DFT results

| Compound | Case | Functional | Remark | Result |
|---|---|---|---|---|
| CoCp2 adsorbed on Co/Si-terminated CoSi(100) precovered with 20.5 Co per nm² | 1.56 nm² cell | r²SCAN+rVV10//rev-vdW-DF2 | the same calculation in rev-vdW-DF2 missed its lab check on clean surfaces; the energy of spin polarization is rev-vdW-DF2's; it may split as it lands; the slab's lower magnetic state isn't used | adsorption energy (negative values indicate binding) -1.95 eV |
| SiCl4 adsorbed on hydroxylated monoclinic HfO2(-111), with 2.3 terminal OH, 2.3 bridging OH and 2.3 H2O per nm² | coverage 0.76 per nm², intact | r²SCAN+rVV10 | not checked against measurements; at best metastable, as a reacted form is lower in r2SCAN+rVV10; a bond of the surface opens | E_ads (negative for stable adsorption) -1.47 eV |
| OH adsorbed on GaN(0001), with OH on three in four of the top Ga atoms and H2O on the rest | coverage 0.95 per nm², intact | r²SCAN+rVV10 | not checked against measurements; a self-trapped state could be lower; the gap nearly closes, so it's sensitive to the cell and method; the slab has an unscreened polarization field; the surface is metastable, as it has a lower form; at best metastable, as a reacted form is lower in r2SCAN+rVV10; a bond of the surface opens | E_ads (negative for stable adsorption) -0.68 eV |
| CH3CCH adsorbed on Si-terminated tetragonal MoSi2(112) | - | optB88-vdW//rev-vdW-DF2 | the same calculation in rev-vdW-DF2 missed its lab check | adsorption energy (negative values indicate binding) -2.12 eV; formation energy ΔEf with respect to gaseous CH₄ and H₂ 2.65 eV |
| surface-bound Al(2,4-pentanedionate)Cl₂ on NiAl (110), Al/Ni-terminated | acac: acetylacetonate | rev-vdW-DF2 | this method missed its lab check | adsorption energy (negative values indicate binding) -1.05 eV; E_f [Al(s)/CH₄(g)/H₂O(g)/HCl(g)/H₂(g) references] 0.05 eV |
| C₂H₆/a-SiO₂ with 4.1 surface OH groups per nm² | coverage 0.69 per nm², intact | RPBE-D3//r²SCAN+rVV10 | the same calculation in r2SCAN+rVV10 missed its lab check; one small patch, and a learned potential made the glass; the surface is metastable, as it has a lower form | E_ads (negative for stable adsorption) -0.39 eV |
| GeCl₄ on Si(100)-(2×1) bearing an OH–H pair on every dimer in the same-side (non-alternating) arrangement along the row | coverage 0.85 per nm², intact | r²SCAN+rVV10 | not checked against measurements; the clean slab may have lower forms; at best metastable, as a reacted form is lower in r2SCAN+rVV10 | E_ads (negative for stable adsorption) -0.39 eV |
| AlCl adsorbed on Al-terminated θ-CuAl2(001) precovered with 15.7 Al per nm² | 1.46 nm² cell | RPBE//rev-vdW-DF2 | the same calculation in rev-vdW-DF2 missed its lab check on clean surfaces; the surface itself rearranges; an adsorbed state may be short-lived | adsorption energy (negative values indicate binding) -1.49 eV; weakening of adsorption relative to the clean surface (positive if weaker) -0.16 eV |
| BCl₃ on an isolated monolayer of WS₂ | coverage 0.72 per nm², intact | HSE06-D3//r²SCAN+rVV10 | not checked against measurements | E_ads (negative for stable adsorption) -0.56 eV |
| C₂H₆ on the hydroxylated (0001) surface of hexagonal La₂O₃ carrying 10.0 OH groups per nm² | coverage 0.83 per nm², intact | ωB97M-V//r²SCAN+rVV10 | not checked against measurements; one of several forms of this termination; the surface is metastable, as it has a lower form | E_ads (negative for stable adsorption) -0.35 eV |
| SiH₂Br₂(ads) on Mo(111) | - | r²SCAN+rVV10//rev-vdW-DF2 | the same calculation in rev-vdW-DF2 missed its lab check; some starts fell apart, so it may be short-lived | adsorption energy (negative values indicate binding) -1.02 eV; formation energy taking HBr(g), SiH₄(g) and H₂(g) as reference states -2.61 eV |
| RuCpEt(CO)2 adsorbed on Ru(0001), with a full layer of H in fcc hollows | coverage 0.99 per nm², intact | vdW-DF2 | not checked against measurements | E_ads (negative for stable adsorption) -0.58 eV |
| Al(iBu)3 adsorbed on bare Cu(111) | coverage 0.67 per nm², intact | vdW-DF2 | the same calculation in r2SCAN+rVV10 missed its lab check | E_ads (negative for stable adsorption) -0.95 eV |
| CH₃ on Al/Sc-terminated Al₃Sc(111) with 13.8 preadsorbed Al atoms/nm² | 1.16 nm² cell | r²SCAN+rVV10//rev-vdW-DF2 | the same calculation in rev-vdW-DF2 missed its lab check on clean surfaces | adsorption energy (negative values indicate binding) -1.92 eV; weakening of adsorption relative to the clean surface (positive if weaker) 0.14 eV |
| C₂H₂ adsorbed on an aluminum-terminated γ-TiAl(110) slab | - | optB88-vdW//rev-vdW-DF2 | the same calculation in rev-vdW-DF2 missed its lab check | adsorption energy (negative values indicate binding) -2.60 eV; formation energy ΔEf with respect to gaseous CH₄ and H₂ 1.83 eV |
| RuCp2 adsorbed on bare Co(0001) | coverage 1.19 per nm², intact | r²SCAN+rVV10 | this method missed its lab check; at best metastable, as a reacted form is lower in r2SCAN+rVV10 | E_ads (negative for stable adsorption) -0.85 eV |